Computed values

1. monoclinic CoP₂ (010) (space group P2₁/c, monoclinic), 11.1 Å film: PW91 electron affinity 5.04 eV